r²SCAN gives Cs₂KInCl₄ (#8) a bulk modulus B0 of 12 GPa.

GGA-PBEsol gives RuPdP (#216) a bulk modulus B0 of 236 GPa.

SG4 gives Ba₂AlGeP (#11) a bulk modulus B0 of 23 GPa.

PET-OMAD-S+D3(BJ) (machine-learned potential) predicts that AuInGeS₄ (#82) has a bulk modulus B0 of 42 GPa.

MACE-MPA-0 (machine-learned potential) gives Ni3GaC (Pm-3m) a bulk modulus B0 of 168 GPa.

GFN1-xTB (tight binding) predicts that In4NP2As (Pm) has a bulk modulus B0 of 62 GPa.

N12 predicts that AgAl₇ (#225) has a bulk modulus B0 of 84 GPa.

optB86b-vdW gives AgGaSe₂ (#115) a bulk modulus B0 of 56 GPa. When AgGaSe2 (chalcopyrite, I-42d) is measured, the bulk modulus is 54.8 GPa.

SevenNet-l3i5+D3(BJ) (machine-learned potential) predicts that C₂₄H₁₅F₆O₈PSe₈ (#2) has a bulk modulus B0 of 13 GPa.

r²SCAN predicts that VNiSi (#189) (remark: not the ground state) has a bulk modulus B0 of 194 GPa.

GGA-PBEsol gives Ti₂GaC (#160) a bulk modulus B0 of 149 GPa.

WC predicts that LiHfRhGe (#216) has a bulk modulus B0 of 151 GPa.

EAM (force field) gives Co6Cu2FeNi (Amm2) a bulk modulus B0 of 157 GPa.

PET-OMat-S (machine-learned potential) predicts that Hf2Ni4ZnGa (P-31m) has a bulk modulus B0 of 158 GPa.

PET-OMat-S (machine-learned potential) predicts that ordered In₀.₄Ga₀.₆As (#8) has a bulk modulus B0 of 54 GPa.

GGA-PBEsol gives Zr₂CrHf₂Mn (#63) a bulk modulus B0 of 137 GPa.

PET-OMat-S (machine-learned potential) gives Au₂CdSiS₃Se (#8) (remark: doubtful: it relaxed to a cell whose proportions differ from the given one's by over 8%) a bulk modulus B0 of 14 GPa.

MACE-MPA-0 (machine-learned potential) predicts that Ba₂Al₂P₂O (#139) has a bulk modulus B0 of 44 GPa.

PET-OMat-S (machine-learned potential) gives La₈P₂Te₄SeS (#12) a bulk modulus B0 of 60 GPa.

GGA-PBEsol gives Fe₃Pt₄Ga (#47) a bulk modulus B0 of 223 GPa.

r²SCAN gives Mg₂InN (#166) a bulk modulus B0 of 67 GPa.

r²SCAN gives SrMg₄Ge₃ (#123) a bulk modulus B0 of 53 GPa.

SevenNet-0 (machine-learned potential) gives LaCN₂F (#63) a bulk modulus B0 of 94 GPa.

BEEF-vdW predicts that MnGaAl (#131) has a bulk modulus B0 of 98 GPa.

GGA-PBEsol predicts that RbGdTe₂ (#166) has a bulk modulus B0 of 28 GPa.

rVV10 gives C₉H₃F₂NO₂S (#15) a bulk modulus B0 of 13 GPa.

GGA-PBEsol gives Cd₃MgS₃Se (#123) a bulk modulus B0 of 80 GPa.

GGA-PBEsol predicts that Co₅CuAl₆ (#65) has a bulk modulus B0 of 178 GPa.

PET-OMat-S (machine-learned potential) predicts that MnCo₃Ga₄ (#123) has a bulk modulus B0 of 148 GPa.

PET-OMat-S (machine-learned potential) predicts that Nb3ZrBi2P2 (P3m1) has a bulk modulus B0 of 118 GPa.

rigid-ion Morse (force field) gives BaSr₂O₃ (#12) a bulk modulus B0 of 68 GPa.

GGA-PBEsol gives MgTa₂B₆ (#191) a bulk modulus B0 of 267 GPa.